Calculated properties

deposition of iridium on Ir(111) by thermal ALD cycles of Ir(CF3COCHCOCF3)(CO)2/O2, doses: 10 Pa for 2 s then 100 Pa for 10 s, with 5 s purges, hfac: hexafluoroacetylacetonate / a mean-field microkinetic model on optB88-vdW//rev-vdW-DF2 (worse than guessing on published processes) (remark: this model missed its lab check; the model has no sink for the precursor's carbon, so any that stays limits growth; no sign that the precursor is stable; near this end, the outcome rests on a by-product's vapour pressure, which is very unsure) / high-temperature end of the ALD window for a scan from 50 to 400 °C: 400 °C
h-BN (P6_3/mmc, #194), C–Be defect pair (C_N–Be_B), at the measured lattice, charge 0, spin 1, about C2v symmetry, nucleus: N with 3 B at 1.44 to 1.46 Å, 2.4 Å from the atom with the most spin, mean of 2 alike / DD-PBE0 on HSE06 geometries (remark: the ground state is unsure) / ¹⁴N Fermi contact hyperfine constant: 7.07 MHz / ¹⁴N dipolar HFCC A_dip (A∥ = A_iso + 2A_dip): -1.18 MHz / ¹⁴N nuclear quadrupole coupling constant: 0.22 MHz / net spin within the atom's Voronoi cell: 0.074 electrons
cyclo[CCH(O)CH2CH2CCHCHCH2](ads) on Rh(100) / r2SCAN+rVV10//rev-vdW-DF2 (remark: the same calculation in rev-vdW-DF2 missed its lab check) / E_form (ref. H2O(g), CH4(g), H2(g)): 7.07 eV
near-interface C_O plus H in an a-Al2O3/a-InGa3Zn2O8 stack, 5.9 Å into the amorphous InGa3Zn2O8 from interface 1 / r²SCAN (remark: one site in one model; a metastable level in HSE06; the glass itself may hold the carrier; the same calculation in HSE06 missed its lab check) / (+2/+1) charge transition level above the a-InGa3Zn2O8 VBM: 1.50 eV
monoclinic ZrO2, Sr–Cl defect pair (Sr_Zr–Cl_O), charge -2, spin 1/2, on the O site with 3 Zr at a mean 2.09 Å, about C1 symmetry, nucleus: O with 4 Zr at 2.11 to 2.40 Å, 2.14 Å from the atom with the most spin / PBEsol on HSE06 geometries / isotropic part of the ¹⁷O hyperfine tensor: 2.94 MHz / ¹⁷O dipolar hyperfine coupling T (A∥ = a_iso + 2T): -4.93 MHz / oxygen-17 quadrupole coupling constant (QCC): 0.55 MHz / net spin within the atom's Voronoi cell: 0.061 electrons
a shorted capacitor of wurtzite Al0.75Y0.25N (0001) between Co(0001) electrodes, 8 cation planes thick, ordered alloy with zigzag chains of the rarer cation, hcp Co strained to fit the film, abrupt single-domain model, at the interface that the polarization points toward / r2SCAN+rVV10 (remark: not checked against measurements) / surface density of contacts between the film's Y and the electrode's Co: 18.8 per nm² / minimum distance between Y in the film and Co in the electrode: 2.67 Å / average length of interfacial contacts between Y atoms of the film and Co atoms of the electrode: 3.29 Å
reaction of adsorbed BH3 with adsorbed F to give adsorbed BH2 and adsorbed HF on Mo(321) pre-covered with 10.8 F atoms per nm², 1.11 nm² cell / rev-vdW-DF2 (remark: not checked against measurements; the layer rearranges into a higher form than its reference, and a lower one may exist) / surface reaction energy ΔE, each adsorbate in its own cell: 0.70 eV
the reaction Co(CH2CHCH2)(CO)* → Co(CO)* + CH2CHCH2* on Co(0001) / harmonic transition-state theory on RPBE//rev-vdW-DF2 (remark: a ligand is bound by another atom than usual; DFT didn't follow the whole path) / log₁₀(k_−1/s⁻¹), reverse step, per site with θ = 1 for each reacting adsorbate, T = 300 °C: 8.0
non-crystalline In–Ga–Zn oxide with [In]:[Ga]:[Zn] = 1:1:4, Zn atom (bonded to 5 O at 1.98 to 2.16 Å), defect-free, quenched sample 5 / r2SCAN with semicore states (remark: such values missed their lab check; a learned potential made the glass) / nuclear quadrupole coupling constant C_Q of ⁶⁷Zn: -11.6 MHz
w-AlN, Zr–Mg defect pair (Zr_Al–Mg_Al), charge -1, spin 1/2, about Cs symmetry, nucleus: Zr with 5 N at 1.99 to 2.73 Å, part of the defect and with the most spin / r2SCAN on HSE06 geometries / net spin within the atom's Voronoi cell: 0.609 electrons
initially bare amorphous InGaZnO4, after adsorbing 6.0 HCl per nm², removal of one surface atom as H2O(g), 1.16 nm² cell / RPBE//r2SCAN+rVV10 (remark: not checked against measurements; a rebuilt layer, which a real surface needn't reach; an upper bound; one patch of a glass that a learned potential made) / energy of removal at the most favourable site found, using surface ligands where any are needed: 0.42 eV
aqueous conversion of [MoO(HPO4)(H2O)4] (distorted octahedral, singlet, ligand bound by 1 phosphoryl O, protonated at phosphoryl O) to [Mo(H2PO4)(OH)3(H2O)2] (octahedral, triplet, ligand bound by 1 phosphoryl O, protonated at phosphoryl O ×2), balanced by liquid water; ligand, in any protonation state: phosphate / LC-ωPBE-D3(BJ)/SMD//B3LYP-D4 with no outer waters (remark: not checked against measurements) / ΔG° at 25 °C: -24.1 kJ mol⁻¹
hydroxylated (101) face of α-cristobalite SiO2 with 4.9 OH nm⁻² present as single silanols, band of the O-H stretch of weakly hydrogen-bonded OH bonded to Al and Si (one mode per cell) at the reacting site before the step Al-O-H* + Hf(NMe2)4 → Al-O-Hf(NMe2)3* + HNMe2 (earlier: AlMe3 monomer binds at O-H and loses Me as CH4, then H2O replaces the grafted group's Me with OH, releasing CH4 (twice)), 1.6 nm² cell / rev-vdW-DF2 (remark: not checked against measurements) / I_IR per cell (E ⊥ surface): 0.8 km/mol
c-Si, Fe–C defect pair (Fe_i–C_Si), net spin 3 μB at charge +1 and 2 μB at charge 0, in a metastable form at charge +1 / DD-r2SCAN (remark: the pair isn't bound at some charges; such values missed their lab check) / full width at half maximum of the emission band at 0 K for electron capture at charge +1: 0.12 eV / PL FWHM (0 K, hole capture, initial charge 0): 0.12 eV
(001) SnF4 surface, reaction Sn(NH2)2* + F* + NH3(g) → Sn(NH2)3* + HF(g) at a top Sn atom (originally bonded to 6 F), 1.65 nm² cell / HSE06-D3(BJ)//r2SCAN+rVV10 (remark: not checked against measurements) / reaction energy of ligand uptake: -0.01 eV
interstitial F in the Si4O5N2/Si(001) interface region, 0.6 Å into the amorphous Si4O5N2 from interface 2, bonded to 1 Si at charge +1, bonded to 1 Si at charge -1 / r²SCAN (remark: one site in one model; one charge is only metastable; includes a wider rearrangement of the stack; its rebonding leaves an atom further out short of a bond; the defect moves or rebonds away from this site; the same calculation in HSE06 missed its lab check) / E_t − E_v (0/-1), Si: 0.87 eV
the gas-phase dissociation Hf(NMe2)3(NSi2H6) → Hf(NMe2)3 + NSi2H6 / B2GP-PLYP-D3(BJ)//ωB97X-D3(BJ) (remark: not checked against measurements) / BDE(0 K): 5.35 eV
substitutional Re on the W site in amorphous W36Si14N50, mean over sites / r²SCAN (remark: not checked against measurements; a learned potential made the glass) / ΔE_sub, reference: bulk Re, bulk W: 0.25 eV
reaction Ru(cymene)(tmm)* → Ru(cyclo[C(CH(CH3)2)CHCHC(CH2)CHCH])(tmm)* + H* on Ru(0001) precovered with 7.5 O per nm², 1.59 nm² cell, cymene: p-cymene, tmm: trimethylenemethane / harmonic transition-state theory on optB88-vdW//rev-vdW-DF2 (remark: the same calculation in rev-vdW-DF2 missed its lab check on clean surfaces' barriers; the barrier may be too high, as the path starts above the reactants' lowest state; any barrier to entering the layer is left out; may be too fast, as any rise to the separated fragments isn't counted) / common logarithm of the reaction probability per surface collision from the gas phase at 300 °C, layer blocking not included: 0.0
BAs:Ge (F-43m, N_Ge = 5.7×10²⁰ cm⁻³, 1.56% of B sites), periodic array of neutral dopants, at the undoped r2SCAN lattice / r²SCAN (remark: the same calculation in HSE06 missed its lab check) / Δm*_opt/m*_opt due to SOC (rigid-band undoped host, same electron count): 0.0 %
non-crystalline In–Ga–Zn oxide with [In]:[Ga]:[Zn] = 10:1:1, O atom (bonded to 3 In and 1 Zn; 2.89 Å from the defect) at interstitial H (charge -1; as a hydroxyl; nearest metals In at 2.5 Å, In at 2.6 Å, In at 2.7 Å, In at 2.7 Å and In at 3.0 Å) / LAK on r2SCAN geometries (remark: such values missed their lab check; a learned potential made the glass; it may ionize in a larger cell; metals trap two of the electrons, and in HSE06 such forms are almost never as stable as charge +1; includes a lasting rearrangement of the glass) / oxygen-17 quadrupolar coupling C_Q: 3.18 MHz
alpha-Al2O3 (R-3c), C on O's site next to Ge on Al's site, charge 0, spin 1/2, about C1 symmetry, nucleus: Al with 5 O at 1.88 to 2.03 Å and 1 C at 1.91 Å, 1.91 Å from the atom with the most spin / PBEsol on HSE06 geometries / quadrupole coupling constant C_Q(²⁷Al): -12.9 MHz / net spin within the atom's Voronoi cell: 0.011 electrons
TiN (Fm-3m, #225), open step along [11-2] on the N-ended (111) surface, unreconstructed, one layer high / RPBE on rescaled PBEsol geometries (remark: the same calculation in r2SCAN+rVV10 missed its lab check; a single point with large forces left, so relaxing it would change the energy; may include a rearrangement that the flat terrace's cell can't make; the unreconstructed terrace may be unstable against steps) / formation energy per unit step length extrapolated to the non-interacting step limit from terrace widths between 4.5 and 13.4 Å: -333.4 meV/Å
prereaction complex for the ligand exchange WH(CH3)5(g) + BH3(g) → WH2(CH3)4(g) + BH2CH3(g), singlet / ωB97X-D3(BJ) / distance between the W and C atoms whose bond is broken in the reaction: 2.18 Å / Mayer bond order of the reaction's scissile W–C bond: 1.10 / distance between the B and H atoms whose bond is broken in the reaction: 1.30 Å / Mayer bond order of the reaction's scissile B–H bond: 0.51 / d(W–H) for the bond formed by the reaction: 1.91 Å / W-H Mayer bond order (bond formed by the reaction): 0.40
monoclinic HfO2 (P2_1/c, #14), Sc–Sc defect pair (Sc_Hf–Sc_Hf), charge -1, spin 1/2, about C1 symmetry, nucleus: Sc with 7 O at 2.06 to 2.33 Å, part of the defect, 2.17 Å from the atom with the most spin / DD-PBE0 on HSE06 geometries (remark: not checked against measurements; this charge is never the stable one) / ⁴⁵Sc quadrupolar coupling constant C_Q: -11.2 MHz
Ni3Si (Pm-3m, #221), Br trapped at a vacancy of Ni / r2SCAN+rVV10 on rescaled r2SCAN geometries (remark: not checked against measurements; the small cell strains the interstitial, raising its energy) / log10 of the vacancy concentration per host atom required to trap 50% of the Br at 100 °C: -63.8 / log10 of the vacancy concentration per host atom required to trap 50% of the Br at 400 °C: -35.3 / log10 of the vacancy concentration per host atom required to trap 50% of the Br at 800 °C: -22.1
4H-SiC (P63mc), Ru on Si's site, 4H polytype, charge -1, spin 1/2, on the hexagonal site of Si, about Cs symmetry, nucleus: C with 3 Si at 1.85 to 1.87 Å and 1 Ru at 2.00 Å, 2.0 Å from the atom with the most spin, mean of 2 alike / DD-PBE0 on HSE06 geometries / A_iso(¹³C): -7.93 MHz / dipolar ¹³C hyperfine coupling constant T (A∥ = a_iso + 2T): 3.26 MHz / net spin within the atom's Voronoi cell: 0.037 electrons
amorphous InGaO_x (In/Ga = 2/1), In atom (bonded to 5 O; 3.18 Å from the defect) at interstitial H (charge -1; as H on metal; nearest metals Ga at 1.7 Å, In at 1.9 Å, Ga at 3.0 Å, In at 3.2 Å and In at 3.4 Å) / r²SCAN (remark: not checked against measurements; a learned potential made the glass; the structure isn't a minimum in HSE06; usually not the lowest form at this charge; without the cell's charged background, about 0.2 eV higher per unit of positive charge; with the core hole its sign may differ) / In 1s binding energy shift in the initial-state approximation, relative to the In mean in the pristine film: 0.04 eV / initial-state In 1s core-level binding energy shift relative to the same atom in the defect-free structure: 0.00 eV
TaN (P-6m2, #187), La replacing Ta (La_Ta) / PBEsol on r2SCAN geometries (remark: not checked against measurements; a structure wasn't relaxed in its final electronic state; may not be converged with the cell's size) / dissolution energy of La with elemental bulk La and Ta as reference states: 4.67 eV
amorphous In-Ga oxide (In:Ga = 1:1), Ga atom (neighbours O at 1.92, 1.94 and 2.05 Å; H at 1.70 Å; nearest metal Ga at 2.54 Å; 1.7 Å from the defect) at an O vacancy holding one H (charge -1; as H on metal; the missing O was bonded to 2 In and 2 Ga; nearest metals Ga at 1.9 Å, In at 2.1 Å, In at 2.2 Å, Ga at 2.3 Å and Ga at 3.6 Å) / r²SCAN (remark: not checked against measurements; a learned potential made the glass; metals trap two of the electrons, and in HSE06 such forms are almost never as stable as charge +1; without the cell's charged background, about 0.2 eV higher per unit of positive charge; with the core hole its sign may differ) / Ga 1s binding energy shift in the initial-state approximation, relative to the Ga mean in the pristine film: -0.09 eV / initial-state Ga 1s core-level binding energy shift relative to the same atom in the defect-free structure: 0.01 eV
atomic Al adsorbed on Al-terminated γ-TiAl(110) precovered with 17.5 Al per nm², 1.37 nm² cell / rev-vdW-DF2 (remark: this method missed its lab check on clean surfaces) / formation energy, Al(s) reference: 0.11 eV / change in adsorption energy relative to the clean surface (positive = weaker binding): -0.13 eV
[Ir(C6H5N3)(OH)(H2O)4]²⁺(aq), octahedral, singlet, ligand bound by 1 ring N, protonated at ring N; ligand, in any protonation state: benzotriazole / B3LYP-D4/C-PCM with no outer waters / largest harmonic wavenumber: 3786 cm-1